Calculated properties

| Crystal | Symmetry | Case | Functional | Remark | Result |
|---|---|---|---|---|---|
| tetragonal NiIr3Si2 | P-4m2 | O_i center | DFT (r2SCAN) | - | binding energy Eb of one inserted O atom -0.02 eV; lattice volume expansion due to a single oxygen interstitial 9.6 Å^3; change in total magnetic moment of the cell on adding one O atom 0.00 Bohr magnetons |
| rhombohedral ordered Zr0.5Ti0.5N | R-3m | O_i center | DFT (r2SCAN) | - | binding energy Eb of one inserted O atom -0.18 eV; lattice volume expansion due to a single oxygen interstitial 12.1 Å^3; change in total magnetic moment of the cell on adding one O atom 0.00 Bohr magnetons |
| monoclinic ordered W0.6875Mo0.3125 | Pm | O_i center | DFT (r2SCAN) | - | binding energy Eb of one inserted O atom -0.17 eV; lattice volume expansion due to a single oxygen interstitial 8.5 Å^3; change in total magnetic moment of the cell on adding one O atom 0.00 Bohr magnetons |
| rhombohedral PdGe64 | R-3m | O_i center | DFT (r2SCAN) | with the framework broken | binding energy Eb of one inserted O atom 1.59 eV |
| monoclinic Bi2NiMnO6 | C2/c | O_i center | r²SCAN+U | - | binding energy Eb of one inserted O atom -1.13 eV; lattice volume expansion due to a single oxygen interstitial 11.5 Å^3; change in total magnetic moment of the cell on adding one O atom 0.00 Bohr magnetons; magnitude of the volume change on inserting one O atom 11.51 Å^3 |
| cubic Fe2Pd | Fd-3m | O_i center | DFT (r2SCAN) | - | binding energy Eb of one inserted O atom 0.16 eV; lattice volume expansion due to a single oxygen interstitial 12.1 Å^3; change in total magnetic moment of the cell on adding one O atom 1.26 Bohr magnetons |
| tetragonal Gd2Mo3O12 | - | O_i center | DFT (r2SCAN) | - | binding energy Eb of one inserted O atom -1.12 eV; lattice volume expansion due to a single oxygen interstitial -1.6 Å^3; change in total magnetic moment of the cell on adding one O atom 0.00 Bohr magnetons |
| delta′-NbN | - | O_i center | DFT (PBEsol) | - | binding energy Eb of one inserted O atom -1.13 eV; lattice volume expansion due to a single oxygen interstitial 10.3 Å^3; change in total magnetic moment of the cell on adding one O atom 0.00 Bohr magnetons |
| rhombohedral ordered Hg0.2Cd0.8Te | R3m | O_i center | r²SCAN+rVV10 | - | binding energy Eb of one inserted O atom 0.32 eV; lattice volume expansion due to a single oxygen interstitial 10.0 Å^3; change in total magnetic moment of the cell on adding one O atom 0.00 Bohr magnetons |
| Fe5AlSi4 | P4/mmm | interstitial O | DFT (r2SCAN) | - | binding energy Eb of one inserted O atom 0.27 eV; lattice volume expansion due to a single oxygen interstitial 7.9 Å^3; change in total magnetic moment of the cell on adding one O atom 0.74 Bohr magnetons |
| hexagonal Ni5Si3 | P6_3/mcm | O_i center | DFT (r2SCAN) | - | binding energy Eb of one inserted O atom 0.53 eV; lattice volume expansion due to a single oxygen interstitial 10.7 Å^3; change in total magnetic moment of the cell on adding one O atom 0.00 Bohr magnetons |
| BeTe | F-43m | interstitial O | DFT (r2SCAN) | - | binding energy Eb of one inserted O atom 1.19 eV; lattice volume expansion due to a single oxygen interstitial 15.7 Å^3; change in total magnetic moment of the cell on adding one O atom 0.00 Bohr magnetons |
| tetragonal GeAsTe2 | P4/mmm | O_i center | r²SCAN+rVV10 | - | binding energy Eb of one inserted O atom 1.31 eV; lattice volume expansion due to a single oxygen interstitial 75.7 Å^3; change in total magnetic moment of the cell on adding one O atom 0.00 Bohr magnetons |
| Sc8C3N | R-3m | interstitial O | DFT (r2SCAN) | - | binding energy Eb of one inserted O atom 6.73 eV; lattice volume expansion due to a single oxygen interstitial -7.2 Å^3; change in total magnetic moment of the cell on adding one O atom 0.00 Bohr magnetons |
| CoNi2 | Immm | interstitial O | DFT (r2SCAN) | - | binding energy Eb of one inserted O atom -0.20 eV; lattice volume expansion due to a single oxygen interstitial 10.0 Å^3; change in total magnetic moment of the cell on adding one O atom 0.88 Bohr magnetons |
| hexagonal Hf6FeGa2 | P-62m | O_i center | DFT (r2SCAN) | - | binding energy Eb of one inserted O atom 4.91 eV; lattice volume expansion due to a single oxygen interstitial 7.9 Å^3; change in total magnetic moment of the cell on adding one O atom 0.06 Bohr magnetons |